First-principles data

DFT (r2SCAN) predicts that the (010) surface of WMo2Al [Ama2] (ending in half a plane of Al over WMo) has an outward displacement of the outermost Al atoms relative to the slab centre of -0.09 angstrom. DFT (r2SCAN) predicts that the (001) surface plane of RbC2N7O6 [P-1] (O termination above N, from the bulk band edges) has an E_vac − E_VBM of 7.6 eV. DFT (r2SCAN) gives a disordered solid solution of Sr0.25Ca0.75Rh2Ge2 [I4/mmm] a cell volume per atom of 18 Å³ per atom. r2SCAN with HSE06 band edges predicts that Al_Si in Zr3SiO8 [I-42m] has a (+1/−1) defect level above the top of the valence band of 0.81 eV and a (+1/−1) defect level below the bottom of the conduction band of 4.85 eV.